Calculated properties

Compound & Space group & Case & Functional & Remark & Result \\
\hline
fragmentation of surface-bound CHCHCHCC into surface-bound CHCHCH and C2 on silicon-terminated CoSi2(111) with 16.1 predeposited silicon atoms per square nanometer & - & surface cell area 1.12 nm² & optB88-vdW//rev-vdW-DF2 & the same calculation in rev-vdW-DF2 missed its lab check on clean surfaces' barriers; the surface itself rearranges & activation barrier relative to the adsorbed reactant 1.58 eV; ΔE_a,app (covered − clean), with gas-phase reference states 1.00 eV \\
non-crystalline InGaZnO4 formed by cooling at 3 kelvin per picosecond & - & Zn atom (bonded to 4 O and 1 H; to 4 O without the defect; 1.77 Å from the defect) at an O vacancy holding one H (charge +1; as H on metal; the missing O was bonded to 1 In, 1 Ga and 2 Zn; nearest metals Zn at 1.7 Å, Zn at 1.8 Å, Ga at 2.1 Å, In at 3.0 Å and Zn at 3.2 Å) & LAK on r²SCAN geometries & such values missed their lab check; a learned potential made the glass; includes a lasting rearrangement of the glass; the sign means little, as η is near 1 & QCC C_Q for Zn-67 10.8 MHz \\
In3AlAs4 & P-43m & Zr substitutional on In, chemically ordered alloy & r²SCAN+rVV10 & - & Q_Bader(Zr), q = +1 1.81 e \\
polar orthorhombic (Pca21) HfO2 with Gd on 3.12% of the cation sites and Ta on 3.12% of the cation sites & - & stress-free, one quasi-random Hf30GdTaO64 cell, single domain, axis 1 the long one and 3 along the polarization as counted from fluorite & DFT-r2SCAN & not checked against measurements & C11 373 GPa; C22 411 GPa; C33 401 GPa; C23 132 GPa; C13 108 GPa; C12 143 GPa \\
Ce-doped o-ZrO2 (Pca2₁) at 12.5% of the cation sites, with the dopants layered in successive adjacent cation planes perpendicular to b & - & mechanically free, Zr28Ce4O64 cell, monodomain, long axis as 1, polarization as 3, sign of P taken from the fluorite reference & r²SCAN+rVV10 & not checked against measurements & piezoelectric strain coefficient d33 -4.3 pm/V; piezoelectric strain coefficient d31 -1.4 pm/V; piezoelectric strain coefficient d32 -2.5 pm/V; piezoelectric strain coefficient d15 -2.1 pm/V; piezoelectric strain coefficient d24 9.7 pm/V; d33,f (clamped film, along c) -5.63 pm/V \\
amorphous In-Ga-Zn-O (In:Ga:Zn = 5:1:6) & - & O atom (bonded to 2 Ga and 1 Zn; 3.35 Å from the defect) at an O vacancy (charge 0; the missing O was bonded to 2 In, 1 Ga and 1 Zn; nearest metals Ga at 1.6 Å, In at 1.8 Å, Zn at 2.3 Å, In at 2.7 Å and In at 3.5 Å) & LAK on r²SCAN geometries & such values missed their lab check; a learned potential made the glass & nuclear quadrupole coupling constant C_Q of ¹⁷O 4.59 MHz \\
Re(0001) with 5.7×10¹⁴ Cl/cm² on its terrace & - & etch step *ReCl2 + *Cl → ReCl3(g) (the Re is an adatom, and takes Cl from the terrace), 1.05 nm² surface cell & rev-vdW-DF2//r²SCAN+rVV10 & not checked against measurements & reaction energy excluding product desorption 0.61 eV; reaction energy to the adsorbed product in its lowest form found 0.38 eV \\
amorphous TiO2 with 4.1 OH/nm² & - & reaction O-H* + MoCl5 → O-MoCl4* + HCl at a full inhibitor layer of butanethiol (bound by BuSH + OH* → C4H9S* + H2O; 2.7 per nm²), surface cell area 1.46 nm², p = 10 Pa & transition-state theory on rev-vdW-DF2//r²SCAN+rVV10 & not checked against measurements; a lower path may exist; an unconfirmed saddle; one patch of a glass that a learned potential made; other bonds change too; with estimated vibrations & log10 of the net rate per site in s⁻¹ at 250 °C, ignoring competing reactions -1.9; log10 of the net rate per site in s⁻¹ at 400 °C, ignoring competing reactions -1.8; log10 of the net rate per site in s⁻¹ at 550 °C, ignoring competing reactions -1.8 \\
F-43m InAs containing 5.6×10²⁰ cm⁻³ of Sn_In defects (3.12% of In sites) & - & ordered neutral dopants, r2SCAN+rVV10 lattice parameters of the pristine host, spin-orbit coupling neglected & LAK on r²SCAN geometries & the same calculation in HSE06 missed its lab check & calculated E_g(doped) − E_g(undoped), taken between host-like band edges -0.062 eV \\
coherent epitaxial Ni film on Ag(110) & - & - & rev-vdW-DF2 & the same calculation in r2SCAN+rVV10 missed its lab check on wetting; the program warned about an electronic state & first-layer binding energy per atom with respect to isolated gas-phase atoms (positive if bound) 3.72 eV \\
reaction Ir(EtCp)* → Ir(cyclo[C(CHCH3)CHCHCHCH])* + H* on Al/Ir-terminated IrAl(110) & - & - & harmonic transition-state theory on r²SCAN+rVV10//rev-vdW-DF2 & the same calculation in rev-vdW-DF2 missed its lab check on barriers & base-10 logarithm of the forward reaction rate constant in s⁻¹ at 200 °C 7.5; base-10 logarithm of the forward reaction rate constant in s⁻¹ at 300 °C 8.3; base-10 logarithm of the forward reaction rate constant in s⁻¹ at 400 °C 9.0; common logarithm of the rate constant of the back reaction in s⁻¹ per site, at 300 °C and unit coverages 5.8 \\
gas-phase reaction Al(C2H5)2(CH3O) → AlH(C2H5)(CH3O) + C2H4 & - & - & ωB97M-V//PBE0-D3(BJ) & this method missed its lab check on main-group barriers & ΔH‡(298 K), single step 150.3 kJ mol⁻¹ \\
hydroxyl-terminated α-Al2O3(0001), 15.3 bridging OH per nm² & - & reaction O-H* + O-WCl4* → (O)2WCl3* + HCl (later ligand exchange; following O-H* + WCl5 → O-WCl4* + HCl; the grafted W is bonded to one O of the surface), 1.37 nm² surface cell & transition-state theory on HSE06-D3(BJ)//r²SCAN+rVV10 & r2SCAN+rVV10 missed its lab check on barriers & decadic logarithm of the kinetic constant for passing over the barrier, k in s⁻¹, at 100 °C 4.4; decadic logarithm of the kinetic constant for passing over the barrier, k in s⁻¹, at 200 °C 6.1; decadic logarithm of the kinetic constant for passing over the barrier, k in s⁻¹, at 300 °C 7.2; decadic logarithm of the kinetic constant for passing over the barrier, k in s⁻¹, at 400 °C 8.0 \\
adsorbed H atom on CH2CHCH2-precovered Mo(110), CH2CHCH2 precoverage 2.7 × 10¹⁴ cm⁻² & - & surface cell area 1.12 nm² & optB88-vdW//rev-vdW-DF2 & the same calculation in rev-vdW-DF2 missed its lab check on clean surfaces & formation energy relative to H2(g) -0.67 eV; coverage-induced change in adsorption energy from the clean surface (positive if weaker) 0.00 eV \\
[MoO2(H3SiO4)(OH)(H2O)2](aq) + H4SiO4(aq) = [MoO2(H3SiO4)2(H2O)2](aq) + H2O & - & ligand, in any protonation state: silicate & PBE0-D3(BJ)/SMD//B3LYP-D4 with 12 explicit outer waters & not checked against measurements, and ωB97M-V/SMD's mean absolute error on binding constants is 1.8 log units & log10(K_eq) at T = 25 °C 1.1 \\
bare NiSi(010), in the setting Pnma, whose b is the shortest axis & - & Si atom (in H7NSi3; bonded to 3 H and N) of reacted trisilylamine (split into H7NSi3 (on Ni and Si), H (on Si) and H (on Ni)), coverage 0.89 per nm² & RPBE ΔSCF on r²SCAN+rVV10 geometries & not checked against measurements; the thin slab distorts; the surface is metastable, as it has a lower form; other products may be lower & Si 2p3/2 XPS chemical shift vs. Si bonded to 3 H and N in the free SiH3(NSi2H6) molecule, corrected by adding the work function of the surface without the adsorbate -1.32 eV \\
the reaction SiF3I* → SiF2I* + F* on Si-terminated PtSi(011) (axes b < a < c) & - & - & RPBE//rev-vdW-DF2 & further bonds break past the saddle; the reactant is unbound in this method, so this means little & activation barrier relative to the adsorbed reactant 1.04 eV \\
amorphous In-Ga-Zn-O (In:Ga:Zn = 1:3:2) & - & Ga atom (neighbours O at 1.81, 1.84, 1.86 and 1.87 Å; nearest metal Ga at 3.11 Å; 4.71 Å from the defect) at an O vacancy holding one H (charge 0; as H on metal; the missing O was bonded to 2 Ga and 1 Zn; nearest metals Ga at 1.6 Å, Ga at 1.9 Å, Zn at 2.2 Å, Ga at 3.2 Å and Ga at 3.3 Å) & HSE06 on r²SCAN geometries & not checked against measurements; a learned potential made the glass; this method's Ga and In couplings were 30 to 70% too small in two measured radicals; the isotropic part lacks core polarization; this form is never the stable one in HSE06 & Ga-69 isotropic HFCC 41.6 MHz; principal ⁶⁹Ga hyperfine coupling constant of smallest magnitude 39.1 MHz; ⁶⁹Ga hyperfine principal value (intermediate in magnitude) 39.7 MHz; largest-magnitude principal value of the ⁶⁹Ga hyperfine tensor 46.0 MHz \\
decomposition of adsorbed Ti(NH2)(HF)F3 to adsorbed Ti(NH2)F3 and adsorbed HF on N/Ti-terminated TiN(100) & - & - & optB88-vdW//rev-vdW-DF2 & the same calculation in rev-vdW-DF2 missed its lab check; freeing the products takes more than this barrier; a reactant or product has no intact minimum & activation barrier relative to the adsorbed reactant 0.18 eV \\
InMo6S8 & R-3 & r2SCAN structure & LAK & - & resistivity–mean free path product for transport along a, constant-λ approximation 55.7 ×10⁻¹⁶ Ω m²; c-axis ρ₀λ figure of merit in the constant-mean-free-path approximation 28.9 ×10⁻¹⁶ Ω m²; resistivity-mean free path product ρλ in the constant-λ approximation (from the orientationally averaged conductivity) 42.5 ×10⁻¹⁶ Ω m² \\
gas-phase reaction Pd(guan)2 → Pd(guan) + guan & - & guan: N,N'-diisopropyl-2-dimethylamidoguanidinato & r²SCAN-D4//PBE0-D3(BJ) & not checked against measurements & BDE at 298 K 339.7 kJ mol⁻¹ \\
the third intermediate in the aqueous cleavage of the Si-N bond of Si(NH2)(OH)2-NHSiH3 (a cluster model of silicon nitride) by HF & - & 3 further explicit waters, etchant at 1 mol/L, associative path; at this point: adduct & ωB97M-V/SMD//B3LYP-D4 & - & Si–N(leaving group) Wiberg bond index 0.39; intrinsic atomic orbital (IAO) charge on the Si center 1.86 e; IAO charge on the leaving N -0.93 e; Wiberg bond order of the new Si–F bond 0.56 \\
HI* dissociation to H* and I* on the Al/Sc-terminated Al3Sc(111) surface & - & - & RPBE//rev-vdW-DF2 & not checked against measurements & ΔE_rxn (species adsorbed separately) -1.68 eV \\
antiparallel bilayer of ZrS2 on H-MoTe2 midway between AbA BaC and AbA CbA stacking & - & registry given bottom first, anions in caps, strained to a shared lattice constant a & DFT (LDA) & not checked against measurements; rough, as the gap is nearly or fully closed & E − E(AbA BaC) 3.28 meV per unit cell; van der Waals gap (distance between facing atomic planes) 3.112 Å; ΔV (top vacuum − bottom vacuum) -503.0 mV \\